## Ge dangling bond (backed by two Ge and one O) with added O near the interface of GeO2 on Ge(001), z = 0.8 Å into Ge, with z = 0 at interface 1
HSE06 results
remark: one site in one model; the site was built around H, so may be tight; a lower structure may be missing; the passivant also bonds to other atoms; its depth differs with its charge; not checked against measurements
E(products) − E(reactants) for passivation by atom exchange with molecular O₂, with εF at germanium midgap: -2.21 eV
passivation ΔE (exothermic negative) for reaction with H₂O giving off H₂, Fermi level at gap center of germanium: 0.41 eV